Computed values

Ca2NiRh (R3m) | r2SCAN+rVV10 | color coordinate L*: 74 | CIE a*: 1 | CIELAB b*: -5 | chroma C*: 5
Y2Rh3Ga5 (Ibam, No. 72) | r2SCAN | color coordinate L*: 75 | CIE a*: 1 | CIELAB b*: 7 | chroma C*: 7
Sc4IrZn (F-43m, No. 216) | r2SCAN | color coordinate L*: 82 | CIE a*: -6 | CIELAB b*: 5 | chroma C*: 7
Al (P-62m) | r2SCAN | color coordinate L*: 97 | CIE a*: 0.00 | CIELAB b*: 0.00 | chroma C*: 0.00
LaNi2Si3 (I4/mmm) | r2SCAN | color coordinate L*: 72 | CIE a*: 0.00 | CIELAB b*: 0.00 | chroma C*: 1
BaGaGe (P-6m2, No. 187) | r2SCAN | color coordinate L*: 71 | CIE a*: -6 | CIELAB b*: 9 | chroma C*: 11
La2PdAl3 (P6_3/mmc, No. 194) | r2SCAN | color coordinate L*: 82 | CIE a*: -1 | CIELAB b*: 2 | chroma C*: 2
ordered ZnGa0.25Al1.75 (P-3m1, No. 164) | r2SCAN | color coordinate L*: 94 | CIE a*: 0.00 | CIELAB b*: -1 | chroma C*: 1